Calculated properties

La₂NiSn in R3m by SOGGA11 (remark: doubtful: the cell isn't fully relaxed) → enthalpy of formation -0.55 eV/atom
PdAg in P-6m2 by BEEF-vdW → enthalpy of formation -0.07 eV/atom
Hf₃NbC₄ in Cmmm by DFT (LDA) → enthalpy of formation -0.96 eV/atom
CaFeRuGe₂ in I-4m2 by r2SCAN+rVV10 → enthalpy of formation -0.44 eV/atom